First-principles data

La5Tl3 in I4/mcm was studied in PBE, where its cell volume per atom equals 33.3 Å³/atom.
Ruddlesden–Popper LiYTiO4 in P-421m was studied in r²SCAN+rVV10, where its cell volume per atom equals 11.3 Å³/atom.
Within r²SCAN+rVV10, ordered Na2Hg0.25Cd0.75Br4 in Pm is found to have a cell volume per atom of 27.8 Å³/atom.
Mg2PtAg in Fm-3m was studied in LDA, where its cell volume per atom equals 15.8 Å³/atom.
Within r2SCAN, NiRhSb2Te2 in P21 is found to have a cell volume per atom of 21.9 Å³/atom.
ordered Hf0.5Zr0.5Sb in P21 was studied in r2SCAN, where its cell volume per atom equals 22.4 Å³/atom.
Within r²SCAN+rVV10, InTe2 in C2/m is found to have a cell volume per atom of 35.1 Å³/atom.
Within r2SCAN, Mg4Rh4Ir4Si8H in Fmm2 (non-spin-polarized) is found to have a cell volume per atom of 15.0 Å³/atom.
Within r²SCAN+rVV10, RaSeS in Fmmm is found to have a cell volume per atom of 31.5 Å³/atom.
Th2Pt4B4C2H in Cm (non-spin-polarized) was studied in r2SCAN, where its cell volume per atom equals 12.5 Å³/atom.
La2TiN2S2 in I4/mmm (non-spin-polarized) was studied in r2SCAN, where its cell volume per atom equals 17.6 Å³/atom.
La3CuSiS7 in P63 was studied in r2SCAN, where its cell volume per atom equals 22.6 Å³/atom.